At the AFQMC level, hexagonal ZnS shows a cohesive energy of 3.225 eV/atom. Measurements on ZnS (phase not stated) find a cohesive energy of 615.51 kJ/mol (atomisation enthalpy at 298 K). At the AFQMC level, cubic CaGeO3 perovskite (Pm-3m, No. 221) shows a cohesive energy of 5.291 eV/atom. At the AFQMC level, SnPbTe2 (P4/nmm) (2 + 2 superlattice) shows a cohesive energy of 3.220 eV/atom. According to AFQMC, NaCuBrI (P3m1) has a cohesive energy of 2.888 eV/atom. According to AFQMC, AgGaS2 (P-4m2, No. 115) has a cohesive energy of 3.580 eV/atom. At the AFQMC level, α-AgGaO2 (R-3m) shows a cohesive energy of 4.247 eV/atom.